Computed values

Cmce Ga(001) on Cmc21 Ca3Ti2O7(100)
functional: r2SCAN+rVV10
shortest film–substrate distance: 1.98 Å
potential step due to the interface dipole: 2.49 eV

BiTi8O7(010) (Cmmm) contact to MgMoN2(0001) (P6_3/mmc)
functional: r2SCAN+rVV10 with HSE06 band edges
remark: this method failed a lab check: a barrier's change between two metals on one substrate
electron barrier height: 1.48 eV
hole barrier height: -0.20 eV

tellurium replacing silicon at the interface between NiSi2(110) and Si(110), sheet concentration of 1.59×10¹⁴ atoms/cm²
functional: DFT-r2SCAN
remark: an idealized interface; this method failed its lab check
energy of the substitutional solute deep inside the Si region, relative to the primary interface site: 1.14 eV
energy on the substitutional site in the fifth atomic layer of Si relative to the main interface site: 1.04 eV
site energy when replacing a host atom in the third silicon atomic layer, with the main interface site taken as zero: 0.84 eV
E_rel (substitutional, Si atomic layer 2, main interface site = 0): 0.15 eV
relative energy when substituting for Si in the first Si atomic layer (main interface site = 0): 0.00 eV
relative energy E_rel at the silicon site in the 1st atomic plane of NiSi2 (main interface site taken as zero): 0.15 eV

AlSb(001) covered by Hf5Sn3
functional: r2SCAN with HSE06 band edges
remark: this method failed its lab check
electron barrier height: 0.99 eV
hole barrier height: 0.58 eV

P-31m Ta2N(0001) on F-43m AlSb(111)B
functional: r2SCAN+rVV10 with HSE06 band edges
remark: this method failed a lab check: a barrier's change between two metals on one substrate
electron barrier height: 1.24 eV
hole barrier height: 0.31 eV

F-43m CdTe(110) on I-42d CuAlS2(110)
functional: r2SCAN+rVV10
interfacial work of separation: 0.29 J m⁻²
shortest film–substrate distance: 2.60 Å
potential step due to the interface dipole: -0.42 eV

Ta3Al2C(100) (P4_132)/ScNi2(100) (Fd-3m) interface
functional: r2SCAN+rVV10
interfacial work of separation: 4.48 J m⁻²
shortest film–substrate distance: 2.03 Å
contact potential V_c: -0.02 eV

a-Ta2O5/Si(001)
functional: r2SCAN with dielectric-dependent hybrid r2SCAN band edges
remark: a learned potential made the glass; this method failed its lab check
valence band offset (hole barrier): 4.13 eV
IPE barrier Φ_e: 1.54 eV
measured: the interface of Si with Ta2O5: valence band offset 3.25 eV (Si's edge is the higher, film, XPS)

N-terminated diamond(001) covered by ScSi
functional: r2SCAN with HSE06 band edges
remark: this method failed its lab check
electron barrier height: 3.19 eV
hole barrier height: 2.10 eV

monolayer SnS2/Ga(010)
functional: r2SCAN+rVV10 with HSE06 band edges
remark: the sheet didn't stay whole; this method failed a lab check: a barrier's change between two contacts, against spectra
electron barrier height: 1.164 eV
hole barrier height: 1.30 eV

a-Mg0.5Si0.5O0.91N0.39/4H-SiC
functional: DFT-r2SCAN
remark: a learned potential made the glass
density ρ of the insulating film: 2.717 g/cm³
optical dielectric constant of the insulator: 2.877

IrO2(100) (P4_2/mnm)/Ho2O2Se(01-11) (P-3m1) interface
functional: r2SCAN+rVV10
shortest film–substrate distance: 1.94 Å
potential step due to the interface dipole: 1.26 eV